Simulation summary

When Co (P6<sub>3</sub>/mmc) ((0001)[1-100] shear test under a steady hydrostatic tensile preload of 2 GPa, otherwise free to deform, stress and strain zeroed after preloading) is calculated with DFT-PBEsol, the enthalpy per atom relative to the unsheared state at a shear strain of 14% is 47.8 meV/atom.